DFT results

| formula | symmetry | system | method | remark | Q at fixed vacancy concentration [eV] |
|---|---|---|---|---|---|
| ScAl | Pm$\bar{3}$m | Mg diffusion by exchange with a vacancy, replacing scandium, with a scandium-site vacancy as its partner | DFT-r2SCAN | this method missed its lab check; the whole cell distorts, so it may depend on the cell's size; an upper bound | 1.59 |
| Ni$_2$Al$_3$ | P$\bar{3}$m1 | W diffusion by exchange with a vacancy, replacing nickel, with a nickel-site vacancy as its partner | optB86b-vdW on r²SCAN geometries | the same calculation in r2SCAN missed its lab check; an upper bound | 1.54 |
| RhAl | Pm-3m | Zr migration by the vacancy mechanism, on Al's site, paired with a vacancy of Al | RPBE on r²SCAN geometries | the same calculation in r2SCAN missed its lab check | 2.07 |
| tungsten carbide | P$\bar{6}$m2 | Rh diffusion by exchange with a vacancy, replacing carbon, with a carbon-site vacancy as its partner | PBEsol on r²SCAN geometries | the same calculation in r2SCAN missed its lab check; an upper bound | 2.51 |
| CoSi2 | Fm-3m | Pt migration by the vacancy mechanism, starting from Pt on Si's site and a vacancy of Si, whose lowest pair has Pt moved to Co's site | DFT-r2SCAN | this method missed its lab check; a structure wasn't relaxed in its final electronic state; an upper bound | 1.15 |
| molybdenum monocarbide | P$\bar{6}$m2 | Li diffusion by exchange with a vacancy, replacing molybdenum, with a molybdenum-site vacancy as its partner | RPBE on r²SCAN geometries | the same calculation in r2SCAN missed its lab check | 1.97 |
| ditungsten carbide | P$\bar{3}$1m | Li diffusion by exchange with a vacancy, replacing tungsten, with a tungsten-site vacancy as its partner | PBEsol on r²SCAN geometries | the same calculation in r2SCAN missed its lab check | 3.00 |
| purple plague | Fm$\bar{3}$m | Bi diffusion by exchange with a vacancy, replacing aluminum, with an aluminum-site vacancy as its partner | optB86b-vdW on r²SCAN geometries | the same calculation in r2SCAN missed its lab check; an upper bound | 0.29 |
| zirconium disilicide | Cmcm | Cu diffusion by exchange with a vacancy, replacing Si, paired with a vacancy on the Si sublattice, axis lengths c < a < b | PBEsol on r²SCAN geometries | the same calculation in r2SCAN missed its lab check | 1.44 |
| Ti2AlC | P63/mmc | Ni migration by the vacancy mechanism, on Al's site, paired with a vacancy of Al | RPBE on r²SCAN geometries | the same calculation in r2SCAN missed its lab check; a lower path may be missing | 0.67 |
| ruthenium monosilicide | Pm$\bar{3}$m | Ca diffusion by exchange with a vacancy, replacing silicon, with a silicon-site vacancy as its partner | PBEsol on r²SCAN geometries | the same calculation in r2SCAN missed its lab check; may not be converged with the cell's size | 2.61 |
| niobium nitride | P$\bar{6}$m2 | Rh diffusion by exchange with a vacancy, replacing niobium, with a niobium-site vacancy as its partner | DFT-r2SCAN | this method missed its lab check | 1.86 |